Simulation summary

When the magnesium–vacancy complex (MgGa–VGa) in ZB gallium arsenide (charge -2, atom: As with 3 Ga at 2.41 to 2.43 Å, 2.3 Å from the defect) is calculated with DFT-r2SCAN, the As Bader charge q (ground state) is -0.57 e and the defect-induced change in the Bader charge on arsenic is 0.10 e.